Task: estimate the PBEsol on HSE06 geometries result for interstitial H (charge +1; 4.8 Å into the amorphous SiO2 from the interface; nearest its centre are H at 0.0 Å, O at 1.1 Å and O at 1.4 Å) in a stack of model 3 of the SiO2/Si(001) interface (remark: atoms' shifts narrowly missed their lab check; one small model of the interface).
Answer: initial-state O 1s binding-energy shift caused by the defect (one atom 1.1 Å from the defect's centre) 2.96 eV, initial-state O 1s binding-energy shift caused by the defect (one atom 1.4 Å from the defect's centre) 1.87 eV, initial-state Si 2p binding-energy shift caused by the defect (one atom 2.3 Å from the defect's centre) 1.47 eV, initial-state O 1s binding-energy shift caused by the defect (one atom 2.4 Å from the defect's centre) 1.30 eV, initial-state Si 2p binding-energy shift caused by the defect (one atom 2.4 Å from the defect's centre, the lower in value of 2 sorts there) 1.25 eV and initial-state Si 2p binding-energy shift caused by the defect (one atom 2.4 Å from the defect's centre, the higher in value of 2 sorts there) 1.39 eV